Calculated properties

With hybrid DFT (HSE06), we obtain for MoO4Sr (Cmcm) a computed bandgap of 5.42 eV.
Calculations on PbS2 (Pnnm) with DFT (r2SCAN) yield a computed bandgap of 0.79 eV.
Calculations on SeZn (P4_2/mnm) with WC yield a computed bandgap of 1.28 eV. In experiments on SeZn (F-43m), the band gap is 2.7 eV (p-type).
Calculations on S8Sc3Y (P1) with hybrid DFT (HSE06) yield a computed bandgap of 2.41 eV.